Calculated properties

[r2SCAN on HSE06 geometries] monoclinic ordered Hf₀.₅Zr₀.₅O₂ in Pc, Cu_Hf, polar orthorhombic phase, Hf and Zr in alternate (001) planes, charge 0, spin 3/2, about C1 symmetry, nucleus: Zr with 7 O at 2.03 to 2.29 Å, 3.62 Å from the atom with the most spin (remark: hardly checked against measurements for such a metal; a lower, rearranged state exists; the isotropic part lacks core polarization; in a test radical the isotropic part was over 25% off the all-electron value): axial ⁹¹Zr hyperfine coupling b (A∥ = a + 2b) = -0.84 MHz
[HSE06 ΔSCF on r2SCAN geometries] amorphous In-Ga-Zn-O (In:Ga:Zn = 2:1:1), In atom (neighbours O at 2.09, 2.10, 2.15, 2.16, 2.19 and 2.58 Å; nearest metal Zn at 3.03 Å), quenched sample no. 7, free of defects (remark: not checked against measurements; a learned potential made the glass): core-level In 3d binding-energy shift (relative to its element's mean in the defect-free film) = -0.32 eV
[DD-PBE0 on HSE06 geometries] alpha-quartz SiO₂ in P3₂21, Nb_Si, charge 0, spin 1/2, about C2 symmetry, nucleus: Si with 4 O at 1.61 Å, 3.22 Å from the atom with the most spin, mean of 2 alike (remark: the isotropic part lacks core polarization): isotropic ²⁹Si hyperfine coupling a = -4.23 MHz, axial ²⁹Si hyperfine coupling b (A∥ = a + 2b) = -0.79 MHz
[PBEsol on r2SCAN+rVV10 geometries] V_O at the 180° (010) domain wall in orthorhombic Pca2_1 HfO₂, q = +2, O site (CN 3), defect at frac. coords. (0.25, 0.75, 0.25) of the nonpolar parent, Pbca-type DW with tetragonal mode flipped and polar layers in register, DW area 53 Å²/defect (remark: not checked against measurements; uncorrected for its images' field, which can attract the wall): binding energy to the wall (positive if they attract) = -0.002 eV, size of its energy difference between the two domains = 0.000 eV
[DFT (PBEsol)] P42/nmc tetragonal HfO₂:(Sc,F), Sc on 12.5% of cation sites, F on 6.25% of anion sites, zero pressure, one Hf₂₈Sc₄O₆₀F₄ SQS (remark: not checked against measurements; the tetragonal cell is distorted, and is tetragonal only on average): mean optical permittivity = 4.96
[harmonic transition-state theory on rev-vdW-DF2] SiH₃SiH₂* decomposition to SiH₃* and SiH₂* over the Si-terminated (210) facet of TiSi (lattice parameters ordered b < c < a) (remark: this method missed its lab check on barriers): log10 of the forward rate constant in s⁻¹ (200 °C) = 3.7, log10 of the forward rate constant in s⁻¹ (300 °C) = 5.3, log10 of the forward rate constant in s⁻¹ (400 °C) = 6.5, log10 of the backward rate constant in s⁻¹ (300 °C, per site at unit coverages) = 7.5
[r2SCAN-D4//ωB97X-D3(BJ)] gaseous CH3CCl3, name: 1,1,1-trichloroethane (remark: this method's mean absolute error is over its lab check's limit): vertical ionization energy = 10.55 eV
[DFT (r2SCAN)] interstitial H at the (011) twin boundary in MnP-type NiSi, one solute atom per 0.66 nm² (remark: not checked against measurements): Rice-Wang change in the work of separation per solute atom (negative if embrittling) (solute at its most stable site on either fracture surface) = -1.70 eV, change in the work of separation per area (solute at its most stable site on either fracture surface) = -0.41 J/m², free-surface segregation energy from an interstitial site in bulk NiSi (negative if bound) (solute at its most stable site on either fracture surface) = -1.82 eV
[DFT (LDA)] Pbcn-phase HfO₂ with Ce substituting 3.12% of the cations, zero pressure, one Hf₃₁CeO₆₄ SQS (remark: not checked against measurements): energy relative to the polar Pca21 phase = 121.9 meV per formula unit
[DFT (PBEsol)] tetragonal (P42/nmc) ZrO2 with N on 3.12% of the anion sites and H on 3.12% of the anion sites, Zr₃₂O₆₀N₂H₂ supercell, zero stress (remark: not checked against measurements): shortest edge of the pseudocubic cell = 5.065 Å, middle edge of the pseudocubic cell = 5.072 Å, longest edge of the pseudocubic cell = 5.158 Å
[ωB97M-V//ωB97X-D3(BJ)] the gas-phase dissociative electron attachment e⁻ + Ni(CO)3(PH3) → Ni(CO)2(PH3)⁻ + CO (remark: not checked against measurements; the double hybrid and the other functionals disagree): thermochemical threshold energy at 0 K = 0.63 eV
[LAK on r2SCAN geometries] amorphous In-Ga-Zn oxide (In:Ga:Zn = 2:2:1), O atom (bonded to 1 In and 2 Ga at 1.86 to 2.20 Å), defect-free, quenched sample 2 (remark: such values missed their lab check; a learned potential made the glass; the sign means little, as η is near 1): quadrupole coupling C_Q of ¹⁷O = -2.30 MHz
[rev-vdW-DF2] scission of CH₃F* into CH₃* and F* on the (100) face of the δ phase of Ni₂Si terminated by Ni (axes b < a < c) (remark: this method missed its lab check): activation barrier from the adsorbed reactant = 1.11 eV, energy of the transition state relative to the gas-phase reactant = 0.73 eV
[binary-encounter-Bethe (BEB) theory on Hartree-Fock orbitals with an ωB97M-V threshold] gaseous InHMe2, name: hydridodimethylindium (remark: not checked against measurements): total electron-impact ionization cross section at 10 eV = 0.0997 Å², total electron-impact ionization cross section at 12 eV = 0.680 Å², total electron-impact ionization cross section at 15 eV = 1.68 Å², total electron-impact ionization cross section at 20 eV = 4.19 Å², total electron-impact ionization cross section at 30 eV = 7.40 Å², total electron-impact ionization cross section at 50 eV = 10.1 Å²
[optB88-vdW on rev-vdW-DF2 geometries] pristine (111) facet of Cu, ordered monolayer of the alcohol C4H10O (R-OH → RO* + ½ H2, R = butyl), 2-molecule cell, 5.21 molecules/nm² (remark: not checked against measurements; noisy by about 0.05 eV): work function of the uncoated surface = 5.08 eV
[LAK on r2SCAN geometries] a-InZnO (In:Zn = 1:1), Zn atom (bonded to 5 O; 2.94 Å from the defect) at interstitial H (charge +1; as a hydroxyl; nearest metals Zn at 2.2 Å, Zn at 2.3 Å, In at 2.4 Å, Zn at 2.8 Å and In at 2.9 Å) (remark: such values missed their lab check; a learned potential made the glass): quadrupole coupling C_Q of ⁶⁷Zn = -13.3 MHz
[ωB97M-V//ωB97X-D3(BJ)] the gas-phase dissociative electron attachment e⁻ + B(SH)2 → B(SH)⁻ + SH (remark: not checked against measurements): thermochemical threshold energy at 0 K = 2.97 eV
[ωB97M-V/SMD//B3LYP-D4] H₂SO₄-mediated water attack that cleaves the Si–O bond of Si(OSiH₃)₂(CH₃)-OSiH₃ (a molecular model of a low-κ organosilicate) in aqueous solution, associative reaction path, 1 M etchant as a preformed complex, 3 added explicit waters (remark: this method missed its lab check; the change with temperature is unreliable): Gibbs energy barrier at 80 °C (largest rise from the reactants or any minimum reached first) = 94.0 kJ/mol, log10 of the Eyring rate per bond in s⁻¹ (80 °C, 1 mol/L of preassociated etchant) = -1.0, Gibbs energy barrier at 160 °C (largest rise from the reactants or any minimum reached first) = 109.2 kJ/mol, log10 of the Eyring rate per bond in s⁻¹ (160 °C, 1 mol/L of preassociated etchant) = -0.2
[r2SCAN+rVV10] a (001) superlattice of perovskite SrTiO3 and LaAlO3, 3 and 1 cation planes in turn, stress-free (remark: not checked against measurements): energy relative to 0.75 perovskite SrTiO3 + 0.25 perovskite LaAlO3 = 27.9 meV per formula unit
[scalar-relativistic CCSD(T)] an isolated pair of neutral Sn and Tl atoms, lowest electronic state found, relative to the separate atoms (remark: not checked against measurements; lacks spin-orbit coupling, which matters here): interaction energy (1.2 Å apart) = 146.4 eV, interaction energy (1.3 Å apart) = 94.39 eV, interaction energy (1.4 Å apart) = 61.08 eV, interaction energy (1.5 Å apart) = 39.63 eV, interaction energy (1.6 Å apart) = 25.67 eV, interaction energy (1.8 Å apart) = 10.44 eV
[optB88-vdW//rev-vdW-DF2] an adlayer of atomic C on Si-terminated Mo3Si(110), 1.35 nm² cell (remark: not checked against measurements): mean formation energy per adsorbate (0.7 per nm², against CH4(g) and H2(g)) = 2.44 eV
[r2SCAN-D4//ωB97X-D3(BJ)] electron-attachment-induced C₂H₄ loss from gas-phase Ru(C₂H₄)(CO)₂ giving Ru(CO)₂⁻ (remark: not checked against measurements): thermochemical threshold energy at 0 K = 0.23 eV
[transition-state theory on PBEsol with r2SCAN+rVV10's prefactor] isolated W adatom on W(110) with 0.25 ML of Pt substituted into the surface layer (remark: not checked against measurements; the added element's arrangement is assumed; the prefactor is assumed, and may be tenfold off): rate per path of exchange with a surface atom (25 °C) = 5.8e-08 s⁻¹, rate per path of exchange with a surface atom (100 °C) = 0.00051 s⁻¹, rate per path of exchange with a surface atom (250 °C) = 16 s⁻¹, rate per path of exchange with a surface atom (400 °C) = 4900 s⁻¹
[r2SCAN + a Boltzmann size-effect model] cubic LiRuGa₂ in Fm3̄m, (110)-oriented single crystal, current direction [11̄0], completely diffuse boundary scattering at the surfaces (remark: not checked against measurements; its bulk resistivity comes from a calculation that missed its lab check): square-wire resistivity at 295 K (5 nm wide) = 39.7 μΩ cm, square-wire resistivity at 295 K (10 nm wide) = 31.1 μΩ cm, square-wire resistivity at 295 K (20 nm wide) = 27.0 μΩ cm